Calculated properties

PBEsol run on orthorhombic B4Fe [Pnnm] finished: ΔHf = -0.21 eV per atom